DFT results

* ε-Ti2N, ε_biax = -2% in the (110) plane: GGA-PBEsol unit cell dimension a 4.879 angstrom, c-axis length 2.943 angstrom, theoretical density 5.205 g/cm^3, average nearest-neighbor distance 2.028 angstrom, smallest first-neighbour distance of titanium 2.017 angstrom, longest Ti–X distance (X = first-shell neighbor) 2.073 angstrom [measured: unstrained Ti2N (P42/mnm): density 4.913 g/cm³ (X-ray density); unstrained Ti2N (rutile, P42/mnm): a = 4.945, c = 3.034 Å]
* PdZn5 (space group P2/m): r²SCAN unit cell dimension a 3.857 angstrom, lattice parameter b 3.714 angstrom, c-axis length 6.124 angstrom, theoretical density 8.640 g/cm^3, average nearest-neighbor distance 2.676 angstrom, mean interatomic distance between palladium and its 12 nearest neighbouring atoms 2.701 angstrom
* chalcopyrite AgInTe2, at 2 gigapascals: HSE unit cell dimension a 6.436 angstrom, c-axis length 12.64 angstrom, theoretical density 6.064 g/cm^3, average nearest-neighbor distance 2.766 angstrom, smallest first-neighbour distance of silver 2.761 angstrom, longest Ag–X distance (X = first-shell neighbor) 2.761 angstrom [measured: AgInTe2 (chalcopyrite, I-42d) at ambient pressure: a = 6.43, c = 12.59 Å, density 6.12 g/cm³ (X-ray)]
* Mg2IrSi2 (space group P4/mbm): r²SCAN unit cell dimension a 6.216 angstrom, c-axis length 4.162 angstrom, theoretical density 6.132 g/cm^3, average nearest-neighbor distance 2.488 angstrom
* MgCu2HfTe4 (space group I-42m), ε_biax = -1% in the (001) plane: r²SCAN unit cell dimension a 6.169 angstrom, c-axis length 12.47 angstrom, theoretical density 5.880 g/cm^3, average nearest-neighbor distance 2.642 angstrom, smallest first-neighbour distance of hafnium 2.740 angstrom, longest Hf–X distance (X = first-shell neighbor) 2.740 angstrom
* Cd2Zn2S3Se (space group Cmm2): r²SCAN unit cell dimension a 7.979 angstrom, lattice parameter b 8.033 angstrom, c-axis length 5.769 angstrom, theoretical density 4.767 g/cm^3, average nearest-neighbor distance 2.415 angstrom, smallest first-neighbour distance of zinc 2.355 angstrom
* NbRh7 (space group Fm-3m): r²SCAN unit cell dimension a 7.669 angstrom, theoretical density 11.98 g/cm^3, average nearest-neighbor distance 2.711 angstrom
* NaIrTe2 (space group P63/mmc), ε_biax = -0.75% in the (0001) plane: HSE unit cell dimension a 3.994 angstrom, c-axis length 14.91 angstrom, theoretical density 7.584 g/cm^3, average nearest-neighbor distance 2.829 angstrom, smallest first-neighbour distance of sodium 3.324 angstrom, longest Na–X distance (X = first-shell neighbor) 3.324 angstrom